First-principles data

silylated SiO$_2$ (α-cristobalite, (101) face) with 2.4 –OSi(CH₃)₃ and 2.4 residual OH per nm², C atom (in a molecule with no bond to the surface; bonded to 2 H and 2 C) of intact adsorbed Si(nPr)(OMe)3, coverage 0.61 per nm² by r²SCAN ΔSCF on r²SCAN+rVV10 geometries (remark: not checked against measurements; one of several forms of this termination) -> core-level C 1s binding-energy shift (relative to C bonded to 2 H and 2 C in gaseous Si(nPr)(OMe)3) -0.35 eV, initial-state part of the C 1s shift (relative to C bonded to 2 H and 2 C in gaseous Si(nPr)(OMe)3) 0.32 eV, final-state (screening) part of the C 1s shift (relative to C bonded to 2 H and 2 C in gaseous Si(nPr)(OMe)3) -0.67 eV
c-BN, nitrogen-site vacancy (V$_\text{N}$), net spin 1 μB at charge +2 and 0 μB at charge +1 by DD-r²SCAN (remark: such values missed their lab check) -> emission FWHM at 0 K for electron capture in charge state +2 0.72 eV